Formula & Space group & System & Theory & Remark & Result \\
\hline
cassiterite (SnO$_2$) & - & Cd$_\text{Sn}$ center, total spin moment of 2 μB in the 0 charge state and 1 μB in the -1 charge state & HSE06 & the carrier changes its orbital on the way; such barriers missed their lab check, and real ones can be far lower & Marcus capture barrier (electron capture at charge 0) 0.77 eV; classical capture barrier from the configuration-coordinate curves (hole capture at charge -1) 0.05 eV; Marcus capture barrier (hole capture at charge -1) 0.04 eV \\
rutile (TiO$_2$) & - & Re$_\text{Ti}$ center, total spin moment of 0 μB in the +3 charge state and 1 μB in the +2 charge state & HSE06 & depends on the cell's size; such barriers missed their lab check, and real ones can be far lower & Marcus capture barrier (electron capture at charge +3) 0.07 eV \\
bixbyite In2O3 & Ia-3 & N on O's site next to a vacancy of O, net spin 1 μB at charge +2 and 0 μB at charge +1, in a metastable form at charge +1 & HSE06 & one charge is never the lowest (negative U); the host also self-traps holes; such barriers missed their lab check, and real ones can be far lower & Marcus capture barrier (hole capture at charge +1) 0.01 eV \\
β-Ga$_2$O$_3$ & - & V$_\text{O}$-N$_\text{O}$ pair, 4-fold Ga-coordinated O site (mean distance 2.01 Å) and 4-fold Ga-coordinated O site (mean distance 2.01 Å), total magnetic moment 1 μB for q = +2 and 0 μB for q = +1, metastable configuration for q = +2 & DD-r2SCAN & the host also self-traps holes; such barriers missed their lab check, and real ones can be far lower & Marcus capture barrier (hole capture at charge +1) 0.01 eV \\
zinc-blende SiGe & F-43m & Cu on Si's site, an ordered alloy, net spin 1 μB at charge 0 and 0 μB at charge -1 & r2SCAN & the spin is unsure; the carrier changes its orbital on the way; such barriers missed their lab check, and real ones can be far lower & Marcus capture barrier (hole capture at charge -1) 0.25 eV \\
monoclinic HfO$_2$ & - & H$_\text{i}$-V$_\text{Hf}$ pair, total spin moment of 1 μB in the -2 charge state and 0 μB in the -3 charge state & HSE06 & one charge is never the lowest (negative U); the carrier changes its orbital on the way; one vibration describes it poorly; the host also self-traps holes; such barriers missed their lab check, and real ones can be far lower & Marcus capture barrier (hole capture at charge -3) 0.00 eV \\
wurtzite GaN & P63mc & Ca on Ga's site next to P on N's site, net spin 0 μB at charge +1 and 1 μB at charge 0, in a metastable form at charge 0 & DD-r2SCAN & a lower electronic state was found; the carrier changes its orbital on the way; one vibration describes it poorly; such barriers missed their lab check, and real ones can be far lower & Marcus capture barrier (electron capture at charge +1) 0.03 eV; classical capture barrier from the configuration-coordinate curves (hole capture at charge 0) 0.19 eV; Marcus capture barrier (hole capture at charge 0) 0.07 eV \\
4H-SiC & - & V$_\text{C}$-F$_\text{C}$ pair, C h site and C k site, spin polarization 1 μB at q=+2, 0 μB at q=+1, metastable atomic arrangement at q=+2 & DD-r2SCAN & it has rearranged away from the named sites; such barriers missed their lab check, and real ones can be far lower & Marcus capture barrier (electron capture at charge +2) 1.57 eV; Marcus capture barrier (hole capture at charge +1) 0.03 eV \\
Si-I & - & S$_\text{Si}$-Pt$_\text{Si}$ pair, total spin moment of 0 μB in the +2 charge state and 1 μB in the +1 charge state & HSE06 & such barriers missed their lab check, and real ones can be far lower & Marcus capture barrier (electron capture at charge +2) 1.11 eV; classical capture barrier from the configuration-coordinate curves (hole capture at charge +1) 0.06 eV; Marcus capture barrier (hole capture at charge +1) 0.06 eV \\
m-ZrO$_2$ & - & Fe$_\text{Zr}$ center, total spin moment of 5 μB in the -1 charge state and 4 μB in the -2 charge state & r2SCAN & such barriers missed their lab check, and real ones can be far lower & Marcus capture barrier (electron capture at charge -1) 0.03 eV \\
hexagonal La2O3 & P-3m1 & Co on La's site, net spin 5 μB at charge +1 and 4 μB at charge 0 & HSE06 & such barriers missed their lab check, and real ones can be far lower & Marcus capture barrier (electron capture at charge +1) 2.27 eV \\